DFT results

compound & space group & system & method & remark & isotropic ¹⁷O HFCC [MHz] & A_dip(¹⁷O) (A∥ = A_iso + 2A_dip) [MHz] & ¹⁷O quadrupole coupling constant [MHz] & net spin within the atom's Voronoi cell [electrons] \\
\hline
monoclinic hafnium(IV) oxide & P21/c, no. 14 & Nb_Hf–V_O complex, charge -3, spin 1, on the O site with 3 Hf at a mean 2.08 Å, about C1 symmetry, nucleus: O with 2 Hf at 1.99 to 2.06 Å and 1 Nb at 2.10 Å, 2.1 Å from the atom with the most spin & DD-PBE0 on HSE06 geometries & the ground state is unsure & 3.10 & 1.48 & -1.19 & 0.083 \\